r²SCAN predicts that Chevrel-phase Mo6HgS8 has a L* (CIELAB colour) of 72, an a* coordinate in CIELAB color space of 2, a CIELAB b* (+ yellow, − blue) of -1 and a CIELAB chroma C* of 3. r2SCAN+rVV10 gives C8H8EuNO9 (P-1) a Bader volume averaged over N sites of 9.0 Å^3, a Bader volume averaged over H sites of 3.9 Å^3, a Bader volume averaged over Eu sites of 14.3 Å^3, a Bader volume averaged over C sites of 8.2 Å^3 and a Bader volume averaged over O sites of 15.5 Å^3.